compound, system, method, remark, C_Q(⁶⁷Zn) [MHz]
InGaZnO₄ in the amorphous state, "Zn atom (bonded to 4 O; 3.89 Å from the defect) at an O vacancy holding one H (charge +1; as H on metal; the missing O was bonded to 2 In, 1 Ga and 1 Zn; nearest metals Ga at 2.0 Å, In at 2.3 Å, Zn at 2.3 Å, In at 2.4 Å and Zn at 3.3 Å)", HSE06 on r²SCAN geometries, "such values missed their lab check; a learned potential made the glass; the sign means little, as η is near 1", -22.8